At the r2SCAN+rVV10 level, cubic InSb(110) with a TiSi2(001) [Cmcm] overlayer shows a shortest distance across the interface of 2.57 Å and an interface dipole of 0.37 eV.

According to r2SCAN+rVV10, Pm-3m VIr3(100) on I4/mmm Ba4Sb2O(001) has a shortest distance across the interface of 2.81 Å and an interface dipole of 2.89 eV.

At the r2SCAN with HSE06 band edges level, the Y5Ge3/CdZnTe2(110) interface (remark: this method failed its lab check) shows an n-type Schottky barrier height of 0.19 eV and a p-type Schottky barrier height of 1.29 eV.

According to r2SCAN+rVV10 with HSE06 band edges, the tetragonal ZnSiAs2(110)/orthorhombic Au2O3(010) interface has a VBO (ZnSiAs2 − Au2O3) of 1.30 eV and a CBO (ZnSiAs2 − Au2O3) of 0.49 eV.

At the r2SCAN+rVV10 with HSE06 band edges level, tetragonal MgSiAs2(101) contacted by cubic ZrMo2(100) (remark: this method failed a lab check: a barrier's change between two metals on one substrate) shows an n-type Schottky barrier height of 0.63 eV and a p-type Schottky barrier height of 1.12 eV.

According to r²SCAN, the amorphous ZrO2–largely disordered LaPt interface, interfacial oxygen 4.5 nm⁻² (remark: a learned potential made the glass) has a vacuum work function of the separated metal slab of 3.161 eV.

At the a dielectric-dependent hybrid+SOC level, K0.5Na0.5Ta0.25Nb0.75O3/K0.5Ag0.5Ta0.25Sb0.75O3 on K0.5Na0.5Ta0.25Nb0.75O3(001) (remark: this method failed a lab check: barrier for electrons) shows a CBO (K0.5Ag0.5Ta0.25Sb0.75O3 − K0.5Na0.5Ta0.25Nb0.75O3) of -0.269 eV.

At the r2SCAN+rVV10 level, cubic CaF2(111) with a monoclinic CoGe(001) overlayer shows a shortest distance across the interface of 1.98 Å and an interface dipole of 0.49 eV.

According to r2SCAN with hybrid band edges, amorphous Mg0.6Si0.4O1.02N0.25 on top of GaN (remark: a learned potential made the glass) has a hole tunneling barrier of 0.262 eV.

At the r2SCAN with HSE06 band edges level, Er5Si3 on Si(111), with segregated Zr (remark: this method failed its lab check; 4f levels left out) shows an n-type Schottky barrier height of 0.24 eV and a p-type Schottky barrier height of 0.88 eV.

At the r2SCAN+rVV10 level, grossite CaAl4O7(110) with a rock-salt InTe(111) overlayer shows a shortest distance across the interface of 2.17 Å and an interface dipole of 0.39 eV.

According to r2SCAN with HSE06 band edges, the Ti2Ga3/3C-SiC(001) interface (remark: this method failed its lab check) has an n-type Schottky barrier height of 0.60 eV and a p-type Schottky barrier height of 1.62 eV.

According to r²SCAN, the Be/3C-SiC(001) interface has an interfacial energy of 2.01 J/m2.

According to r2SCAN+rVV10, I4/mcm Ta2Ni(101) on P63mc AlN(10-10) has a shortest distance across the interface of 2.00 Å and an interface dipole of 0.86 eV.

According to r2SCAN with HSE06 band edges, the amorphous Al2O3–largely disordered NbY interface, interfacial oxygen 4.5 nm⁻² (remark: a learned potential made the glass; doubtful) has a p-type Schottky barrier height of 5.253 eV.

At the r2SCAN+rVV10 level, the Cr(110)/baddeleyite-type ZrO2(−111) interface (remark: this method failed a lab check: a work of adhesion's change between two substrates) shows a W_sep of 2.08 J/m2, an adhesion work (no more than twice the surface energy of the metal) of 2.08 J/m2 and an equilibrium wetting angle θeq of 110 degrees.

According to HSE, NiSi2(001)/Si(001) interface with Pt substituted for Ni (1.69×10¹⁴ cm⁻²) (remark: this method puts another site lower; an idealized interface; the same calculation in r2SCAN failed its lab check) has a relative energy E_rel at the nickel site in the 1st atomic plane of NiSi2 (main interface site taken as zero) of 0.00 eV, an energy relative to the main interface site (Ni site, third atomic layer of NiSi2) of -0.10 eV and an energy at the Ni site in bulk NiSi2 relative to the main interface site of 0.02 eV.

According to r2SCAN+rVV10, cuprite Cu2O(111) with an α-Th(111) overlayer has a shortest distance across the interface of 2.23 Å and an interface dipole of -0.54 eV.

According to r2SCAN+rVV10 with HSE06 band edges, the tetragonal Ga2AsP(100) [zincblende (110)]/tetragonal BaTiO3(110) interface has a VBO (Ga2AsP − BaTiO3) of 3.33 eV and a CBO (Ga2AsP − BaTiO3) of 1.80 eV.

According to r2SCAN+rVV10, V(110) on LaScO3(001) (orthorhombic perovskite structure) (remark: this method failed a lab check: a work of adhesion's change between two substrates) has a W_sep of 2.52 J/m2, an adhesion work (no more than twice the surface energy of the metal) of 2.52 J/m2 and an equilibrium wetting angle θeq of 98 degrees.

According to r2SCAN+rVV10 with HSE06 band edges, monoclinic LaTaO4(001) contacted by tetragonal TiAl(101) (remark: this method failed a lab check: a barrier's change between two metals on one substrate) has an n-type Schottky barrier height of 1.05 eV and a p-type Schottky barrier height of 3.95 eV.

At the dielectric-dependent PBE0 level, amorphous Al0.6Nd0.4O1.09N0.27 on top of GaN (remark: a learned potential made the glass; 4f levels left out) shows a calculated insulator bandgap Eg of 4.758 eV.

According to HSE06+SOC, the junction between ZnSe1−xTex (x = 0.3125) and HgxMg1−xS (x = 0.1875) (substrate: Hg0.4375Mg0.5625S(001)) has a CBO (Hg0.1875Mg0.8125S − ZnSe0.6875Te0.3125) of -0.246 eV, a VBO (ZnSe0.6875Te0.3125 − Hg0.1875Mg0.8125S) of 1.539 eV, a calculated energy gap of ZnSe0.6875Te0.3125 of 1.866 eV and a calculated energy gap of Hg0.1875Mg0.8125S of 3.159 eV.

According to r2SCAN+rVV10, orthorhombic W2C(101) with a rhombohedral PdCoO2(01-12) overlayer has a W_sep of 3.22 J/m2, a shortest distance across the interface of 1.94 Å and a contact potential of 0.71 eV.

According to r2SCAN+rVV10, the Ta(110)/La2O3(0001) interface (remark: this method failed a lab check: a work of adhesion's change between two substrates) has a W_sep of 1.65 J/m2, an adhesion work (no more than twice the surface energy of the metal) of 1.65 J/m2 and an equilibrium wetting angle θeq of 115 degrees.

At the r²SCAN level, amorphous Si0.8La0.2O1.38N0.35 on top of GaN (remark: a learned potential made the glass) shows a density of the dielectric of 3.290 g/cm3 and an electronic contribution to the insulator's dielectric constant of 2.835.

According to r2SCAN+rVV10, tetragonal Cu2CdSiTe4(110) with a tetragonal HfO2(001) overlayer has a W_sep of 0.39 J/m2, a shortest distance across the interface of 1.91 Å and an interface dipole of 0.09 eV.

At the r2SCAN+rVV10 with HSE06 band edges level, cubic BAs(110) contacted by rhombohedral Ti5Al2C3(0001) (remark: this method failed a lab check: a barrier's change between two metals on one substrate) shows an n-type Schottky barrier height of 1.18 eV and a p-type Schottky barrier height of 0.57 eV.

At the r2SCAN+rVV10 level, hexagonal WC(10-10) with a tetragonal YSi2(001) overlayer shows a W_sep of 3.60 J/m2, a shortest distance across the interface of 1.90 Å and a contact potential of -0.90 eV.

According to r2SCAN+rVV10, cubic HfN(100) with a hexagonal BN(0001) overlayer (remark: this method missed its lab check) has a film electronic permittivity (out-of-plane) of 2.73.

According to HSE06+SOC, the junction between GaP and Al0.125Ga0.875As0.5P0.5 (substrate: GaP(001)) has a CBO (Al0.125Ga0.875As0.5P0.5 − GaP) of -0.064 eV, a VBO (GaP − Al0.125Ga0.875As0.5P0.5) of -0.319 eV, a calculated energy gap of GaP of 2.218 eV and a calculated energy gap of Al0.125Ga0.875As0.5P0.5 of 1.836 eV.

According to r2SCAN+rVV10 with HSE06 band edges, the tetragonal GeO2(100)/orthorhombic MgB7(011) interface has a VBO (GeO2 − MgB7) of -3.05 eV and a CBO (GeO2 − MgB7) of -1.45 eV.